Calculated properties

## BaCuAg (I-4m2)
DFT-r2SCAN results
CIELAB lightness L*: 82
CIE a*: 2
CIE 1976 b* coordinate: 12
chroma (C*$_{ab}$): 13